DFT results

We ran DFT-PBEsol on MnP-type PtGe and found that its electronic DOS in a window of about ±0.2 eV centered on the Fermi energy is 0.239 states/eV per atom.
When monoclinic GeSiN<sub>2</sub>O (Cc, No. 9) is calculated with DFT-PBEsol, the lowest zone-center optical phonon frequency (negative if imaginary) is 163.7 1/cm.
We ran DFT-PBEsol on tetragonal RhHgPb<sub>4</sub> (I422, No. 97) (+1.5% uniaxial strain along [100], other dimensions held) and found that its calculated E<sub>g</sub> is 0.00 eV.
We ran rev-vdW-DF2 on hexagonal RuPI (P-6m2, No. 187) and found that its electronic DOS in a window of about ±0.2 eV centered on the Fermi energy is 1.176 states/eV per atom.